Simulation summary

We ran r²SCAN on tetragonal Al<sub>11</sub>S<sub>16</sub> (P-4m2) and found that its plasma energy (minimum over polarisation directions) is 2.00 eV, its intermediate principal plasma energy normalized to the largest is 1, its planar-surface α<sub>s</sub> is 80 %, its light transmittance τ<sub>v</sub> of a layer of thickness 10 nm under daylight illumination is 93 %, its plasmonic quality factor −ε<sub>1</sub>/ε<sub>2</sub> at 633 nm is 0.00 and its optical reflectance for 633 nm light is 14 %.

We ran r²SCAN on tetragonal BiSc<sub>2</sub>O<sub>2</sub> (I4/mmm) and found that its plasma energy (minimum over polarisation directions) is 0.39 eV, its intermediate principal plasma energy normalized to the largest is 1, its planar-surface α<sub>s</sub> is 50 %, its light transmittance τ<sub>v</sub> of a layer of thickness 10 nm under daylight illumination is 55 %, its plasmonic quality factor −ε<sub>1</sub>/ε<sub>2</sub> at 633 nm is 0.00 and its optical reflectance for 633 nm light is 25 %.

We ran r²SCAN on UNiIr2 (P4/mmm) (wavelength: 633, thickness: 10) and found that its plasma energy (minimum over polarisation directions) is 2.91 eV, its intermediate principal plasma energy normalized to the largest is 1, its optical reflectance for 633 nm light is 51 %, its plasmonic quality factor −ε<sub>1</sub>/ε<sub>2</sub> at 633 nm is 0.00, its lightness L* is 79 and its CIE a* is -3.

When cubic Ti<sub>4</sub>O<sub>3</sub>N (Pm-3m) is calculated with r²SCAN, the plasma energy (minimum over polarisation directions) is 6.51 eV, the intermediate principal plasma energy normalized to the largest is 1, the planar-surface α<sub>s</sub> is 17 %, the light transmittance τ<sub>v</sub> of a layer of thickness 200 nm under daylight illumination is 0.00 %, the plasmonic quality factor −ε<sub>1</sub>/ε<sub>2</sub> at 555 nm is 2.44 and the optical reflectance for 555 nm light is 83 %.

When hexagonal AlTi<sub>2</sub>V<sub>2</sub>N<sub>3</sub> (P6<sub>3</sub>/mmc) (wavelength: 633, thickness: 10) is calculated with GGA-PBEsol, the plasma energy (minimum over polarisation directions) is 1.75 eV, the intermediate principal plasma energy normalized to the largest is 1, the optical reflectance for 633 nm light is 58 %, the plasmonic quality factor −ε<sub>1</sub>/ε<sub>2</sub> at 633 nm is 0.00, the lightness L* is 83 and the CIE a* is -5.

When Ruddlesden–Popper Sr<sub>3</sub>Rh<sub>2</sub>O<sub>7</sub> is calculated with r²SCAN, the plasma energy (minimum over polarisation directions) is 0.25 eV, the intermediate principal plasma energy normalized to the largest is 0.98, the planar-surface α<sub>s</sub> is 68 %, the light transmittance τ<sub>v</sub> of a layer of thickness 10 nm under daylight illumination is 55 %, the plasmonic quality factor −ε<sub>1</sub>/ε<sub>2</sub> at 633 nm is 0.00 and the optical reflectance for 633 nm light is 36 %.

When monoclinic La<sub>4</sub>HfN<sub>5</sub> (C2/m) is calculated with r²SCAN, the plasma energy (minimum over polarisation directions) is 3.24 eV, the intermediate principal plasma energy normalized to the largest is 0.96, the planar-surface α<sub>s</sub> is 67 %, the light transmittance τ<sub>v</sub> of a layer of thickness 10 nm under daylight illumination is 67 %, the plasmonic quality factor −ε<sub>1</sub>/ε<sub>2</sub> at 633 nm is 0.00 and the optical reflectance for 633 nm light is 21 %.

When trigonal Y<sub>2</sub>ScS<sub>3</sub> (P-3m1) is calculated with r²SCAN, the plasma energy (minimum over polarisation directions) is 6.21 eV, the intermediate principal plasma energy normalized to the largest is 0.96, the planar-surface α<sub>s</sub> is 22 %, the light transmittance τ<sub>v</sub> of a layer of thickness 10 nm under daylight illumination is 77 %, the plasmonic quality factor −ε<sub>1</sub>/ε<sub>2</sub> at 633 nm is 3.56 and the optical reflectance for 633 nm light is 84 %.

We ran r²SCAN on TaTe5 (Cmcm) (wavelength: 633, thickness: 10) and found that its plasma energy (minimum over polarisation directions) is 0.72 eV, its intermediate principal plasma energy normalized to the largest is 0.86, its optical reflectance for 633 nm light is 42 %, its plasmonic quality factor −ε<sub>1</sub>/ε<sub>2</sub> at 633 nm is 0.00, its lightness L* is 71 and its CIE a* is -1.

We ran GGA-PBEsol on hexagonal AgZn<sub>5</sub> (P-62m) (wavelength: 1064, thickness: 10) and found that its plasma energy (minimum over polarisation directions) is 6.06 eV, its intermediate principal plasma energy normalized to the largest is 0.75, its optical reflectance for 1064 nm light is 75 %, its plasmonic quality factor −ε<sub>1</sub>/ε<sub>2</sub> at 1064 nm is 0.66, its lightness L* is 89 and its CIE a* is -1.

When Nd2Cu2Cd (Cmmm) (wavelength: 633, thickness: 10) is calculated with GGA-PBEsol, the plasma energy (minimum over polarisation directions) is 3.34 eV, the intermediate principal plasma energy normalized to the largest is 0.90, the optical reflectance for 633 nm light is 60 %, the plasmonic quality factor −ε<sub>1</sub>/ε<sub>2</sub> at 633 nm is 0.50, the lightness L* is 79 and the CIE a* is 2.

We ran r²SCAN on VWNi6 (Pmm2) (wavelength: 633, thickness: 10) and found that its plasma energy (minimum over polarisation directions) is 2.40 eV, its intermediate principal plasma energy normalized to the largest is 0.74, its optical reflectance for 633 nm light is 63 %, its plasmonic quality factor −ε<sub>1</sub>/ε<sub>2</sub> at 633 nm is 0.00, its lightness L* is 84 and its CIE a* is -1.

We ran r²SCAN on orthorhombic Sc<sub>3</sub>HfN<sub>4</sub> (Cmmm) and found that its plasma energy (minimum over polarisation directions) is 5.05 eV, its intermediate principal plasma energy normalized to the largest is 1, its planar-surface α<sub>s</sub> is 46 %, its light transmittance τ<sub>v</sub> of a layer of thickness 10 nm under daylight illumination is 95 %, its plasmonic quality factor −ε<sub>1</sub>/ε<sub>2</sub> at 633 nm is 0.00 and its optical reflectance for 633 nm light is 1 %.

When Bi5S7 (C2/m) is calculated with r2SCAN+rVV10, the plasma energy (minimum over polarisation directions) is 1.21 eV, the intermediate principal plasma energy normalized to the largest is 0.78, the planar-surface α<sub>s</sub> is 60 %, the light transmittance τ<sub>v</sub> of a layer of thickness 10 nm under daylight illumination is 32 %, the plasmonic quality factor −ε<sub>1</sub>/ε<sub>2</sub> at 633 nm is 0.00 and the optical reflectance for 633 nm light is 38 %.

When cubic Ni<sub>2</sub>FeO<sub>4</sub> (Fd-3m) is calculated with r²SCAN, the plasma energy (minimum over polarisation directions) is 1.83 eV, the intermediate principal plasma energy normalized to the largest is 1, the planar-surface α<sub>s</sub> is 68 %, the light transmittance τ<sub>v</sub> of a layer of thickness 10 nm under daylight illumination is 56 %, the plasmonic quality factor −ε<sub>1</sub>/ε<sub>2</sub> at 633 nm is 0.00 and the optical reflectance for 633 nm light is 27 %.

When cubic Y<sub>3</sub>TeSe<sub>3</sub> (I4<sub>1</sub>32) is calculated with r²SCAN, the plasma energy (minimum over polarisation directions) is 2.43 eV, the intermediate principal plasma energy normalized to the largest is 1, the planar-surface α<sub>s</sub> is 72 %, the light transmittance τ<sub>v</sub> of a layer of thickness 10 nm under daylight illumination is 84 %, the plasmonic quality factor −ε<sub>1</sub>/ε<sub>2</sub> at 633 nm is 0.00 and the optical reflectance for 633 nm light is 16 %.

We ran r2SCAN+rVV10 on tetragonal Ac<sub>5</sub>GeTe<sub>4</sub> (I4/m) and found that its plasma energy (minimum over polarisation directions) is 3.86 eV, its intermediate principal plasma energy normalized to the largest is 0.90, its planar-surface α<sub>s</sub> is 61 %, its light transmittance τ<sub>v</sub> of a layer of thickness 200 nm under daylight illumination is 1 %, its plasmonic quality factor −ε<sub>1</sub>/ε<sub>2</sub> at 555 nm is 0.00 and its optical reflectance for 555 nm light is 20 %.

We ran r²SCAN on hexagonal Fe<sub>3</sub>GaGe<sub>2</sub> (P6/mmm) (wavelength: 413, thickness: 10) and found that its plasma energy (minimum over polarisation directions) is 2.40 eV, its intermediate principal plasma energy normalized to the largest is 0.83, its optical reflectance for 413 nm light is 47 %, its plasmonic quality factor −ε<sub>1</sub>/ε<sub>2</sub> at 413 nm is 0.00, its lightness L* is 78 and its CIE a* is -1.

When orthorhombic TiW (Cmmm) (wavelength: 555, thickness: 200) is calculated with GGA-PBEsol, the plasma energy (minimum over polarisation directions) is 6.89 eV, the intermediate principal plasma energy normalized to the largest is 0.97, the optical reflectance for 555 nm light is 53 %, the plasmonic quality factor −ε<sub>1</sub>/ε<sub>2</sub> at 555 nm is 0.07, the lightness L* is 79 and the CIE a* is 4.

We ran GGA-PBEsol on orthorhombic Rb<sub>3</sub>In<sub>2</sub>Sb<sub>2</sub> (Immm) (wavelength: 555, thickness: 200) and found that its plasma energy (minimum over polarisation directions) is 0.45 eV, its intermediate principal plasma energy normalized to the largest is 0.98, its optical reflectance for 555 nm light is 32 %, its plasmonic quality factor −ε<sub>1</sub>/ε<sub>2</sub> at 555 nm is 0.00, its lightness L* is 64.7 and its CIE a* is 0.00.

We ran GGA-PBEsol on delta-WN (P-6m2) (wavelength: 532, thickness: 10) and found that its plasma energy (minimum over polarisation directions) is 8.29 eV, its intermediate principal plasma energy normalized to the largest is 0.93, its optical reflectance for 532 nm light is 52 %, its plasmonic quality factor −ε<sub>1</sub>/ε<sub>2</sub> at 532 nm is 0.36, its lightness L* is 80 and its CIE a* is 8.

When trigonal Cs<sub>2</sub>Li<sub>2</sub>As (P-3m1) is calculated with r²SCAN, the plasma energy (minimum over polarisation directions) is 1.29 eV, the intermediate principal plasma energy normalized to the largest is 1, the planar-surface α<sub>s</sub> is 80 %, the light transmittance τ<sub>v</sub> of a layer of thickness 10 nm under daylight illumination is 78 %, the plasmonic quality factor −ε<sub>1</sub>/ε<sub>2</sub> at 633 nm is 0.00 and the optical reflectance for 633 nm light is 17 %.

When B2 YMg (Pm-3m) is calculated with r²SCAN, the plasma energy (minimum over polarisation directions) is 4.11 eV, the intermediate principal plasma energy normalized to the largest is 1, the planar-surface α<sub>s</sub> is 45 %, the light transmittance τ<sub>v</sub> of a layer of thickness 200 nm under daylight illumination is 0.00 %, the plasmonic quality factor −ε<sub>1</sub>/ε<sub>2</sub> at 555 nm is 0.18 and the optical reflectance for 555 nm light is 52 %.

We ran r²SCAN on cubic ScHf<sub>3</sub>N<sub>4</sub> (Pm-3m) and found that its plasma energy (minimum over polarisation directions) is 8.10 eV, its intermediate principal plasma energy normalized to the largest is 1, its planar-surface α<sub>s</sub> is 13 %, its light transmittance τ<sub>v</sub> of a layer of thickness 10 nm under daylight illumination is 75 %, its plasmonic quality factor −ε<sub>1</sub>/ε<sub>2</sub> at 633 nm is 9.75 and its optical reflectance for 633 nm light is 95 %.

We ran GGA-PBEsol on hexagonal AlHf<sub>4</sub>N<sub>3</sub> (P6<sub>3</sub>/mmc) (wavelength: 555, thickness: 200) and found that its plasma energy (minimum over polarisation directions) is 2.79 eV, its intermediate principal plasma energy normalized to the largest is 0.92, its optical reflectance for 555 nm light is 66 %, its plasmonic quality factor −ε<sub>1</sub>/ε<sub>2</sub> at 555 nm is 0.44, its lightness L* is 84.7 and its CIE a* is -6.

When cubic NiGaSn (F-43m) (wavelength: 555, thickness: 200) is calculated with GGA-PBEsol, the plasma energy (minimum over polarisation directions) is 7.20 eV, the intermediate principal plasma energy normalized to the largest is 1, the optical reflectance for 555 nm light is 66 %, the plasmonic quality factor −ε<sub>1</sub>/ε<sub>2</sub> at 555 nm is 0.26, the lightness L* is 84.5 and the CIE a* is -6.

When Hf3Fe8Ga (R3m) (wavelength: 633, thickness: 10) is calculated with r²SCAN, the plasma energy (minimum over polarisation directions) is 2.74 eV, the intermediate principal plasma energy normalized to the largest is 1, the optical reflectance for 633 nm light is 58 %, the plasmonic quality factor −ε<sub>1</sub>/ε<sub>2</sub> at 633 nm is 0.00, the lightness L* is 80 and the CIE a* is -1.

We ran GGA-PBEsol on orthorhombic Pr<sub>4</sub>GaGe<sub>3</sub> (Pmm2) (wavelength: 633, thickness: 10) and found that its plasma energy (minimum over polarisation directions) is 1.68 eV, its intermediate principal plasma energy normalized to the largest is 0.65, its optical reflectance for 633 nm light is 45 %, its plasmonic quality factor −ε<sub>1</sub>/ε<sub>2</sub> at 633 nm is 0.00, its lightness L* is 73 and its CIE a* is 1.

When orthorhombic Y<sub>3</sub>MgAl (Cmcm) (wavelength: 555, thickness: 200) is calculated with GGA-PBEsol, the plasma energy (minimum over polarisation directions) is 1.93 eV, the intermediate principal plasma energy normalized to the largest is 0.97, the optical reflectance for 555 nm light is 55 %, the plasmonic quality factor −ε<sub>1</sub>/ε<sub>2</sub> at 555 nm is 0.13, the lightness L* is 78.7 and the CIE a* is 0.00.

When orthorhombic Ba<sub>4</sub>Bi<sub>3</sub>O<sub>11</sub> (Amm2) is calculated with r²SCAN, the plasma energy (minimum over polarisation directions) is 0.30 eV, the intermediate principal plasma energy normalized to the largest is 0.98, the planar-surface α<sub>s</sub> is 82 %, the light transmittance τ<sub>v</sub> of a layer of thickness 10 nm under daylight illumination is 75 %, the plasmonic quality factor −ε<sub>1</sub>/ε<sub>2</sub> at 633 nm is 0.00 and the optical reflectance for 633 nm light is 16 %.

When MnP-type NiSi (wavelength: 633, thickness: 10) is calculated with r²SCAN, the plasma energy (minimum over polarisation directions) is 4.96 eV, the intermediate principal plasma energy normalized to the largest is 0.96, the optical reflectance for 633 nm light is 49 %, the plasmonic quality factor −ε<sub>1</sub>/ε<sub>2</sub> at 633 nm is 0.00, the lightness L* is 77 and the CIE a* is -4.

We ran r²SCAN on cubic NaSrB<sub>12</sub> (Fm-3m) and found that its plasma energy (minimum over polarisation directions) is 3.88 eV, its intermediate principal plasma energy normalized to the largest is 1, its planar-surface α<sub>s</sub> is 59 %, its light transmittance τ<sub>v</sub> of a layer of thickness 10 nm under daylight illumination is 94 %, its plasmonic quality factor −ε<sub>1</sub>/ε<sub>2</sub> at 633 nm is 0.00 and its optical reflectance for 633 nm light is 4 %.